DFT results

When CaO (Pm-3m) is calculated with PBE0, the formation energy per atom is -2.53 eV per atom. In the lab, CaO (cubic, Fm-3m) shows a formation enthalpy of -634.9 kJ/mol (298 K).